With r²SCAN, we obtain for an Ag-for-Si substitution in 3C-SiC (space group #216) an Ag–C nearest-neighbour bond length for charge 0 of 2.14 Å, a distance of the Ag atom from the lattice site, charge 0 of 0.01 Å, an Ag–C nearest-neighbour bond length for charge -1 of 2.14 Å and a distance of the Ag atom from the lattice site, charge -1 of 0.01 Å. Calculations on an Ag interstitial in cubic diamond (C) with HSE yield an Ag–C nearest-neighbour bond length for charge +1 of 1.76 Å, an Ag–C nearest-neighbour bond length for charge 0 of 1.81 Å and an Ag–C nearest-neighbour bond length for charge -1 of 1.80 Å.